First-principles data

r²SCAN gives Eu1 Ge1 Sc1 (space group I4/mmm) a magnetic moment of 0.00 μ_B/atom.
r2SCAN+rVV10 predicts that Pb4SeS3 (space group R-3m) has a magnetic moment of 0.00 μ_B/atom.
r²SCAN predicts that Cd1 Ni4 (space group I4/m) has a magnetic moment of 0.46 μ_B/atom.
r²SCAN gives Cs3OCl (space group Pm-3m) a magnetic moment of 0.00 μ_B/atom.
r²SCAN gives rock salt tin monotelluride a magnetic moment of 0.00 μ_B/atom.
r²SCAN gives B2 Co2 Y1 (space group I4/mmm) a magnetic moment of 0.00 μ_B/atom.
r²SCAN gives Cd2 Cu1 In1 Se4 (space group Cm) a magnetic moment of 0.00 μ_B/atom.
r²SCAN predicts that Ti8C4O3 (space group C2/m) has a magnetic moment of 0.00 μ_B/atom.
r²SCAN predicts that Ge3 La1 Rh1 (space group I4mm) has a magnetic moment of 0.00 μ_B/atom.
r2SCAN+rVV10 gives VTe (vanadium monotelluride) (space group P4/nmm) a magnetic moment of 0.00 μ_B/atom.
r²SCAN predicts that cubic manganese hexafluorozirconate (space group Fm-3m) (remark: the magnetic order is undecided) has a magnetic moment of 0.62 μ_B/atom.
r2SCAN+rVV10 predicts that I1 Pd1 Se1 (space group P42/mmc) has a magnetic moment of 0.00 μ_B/atom.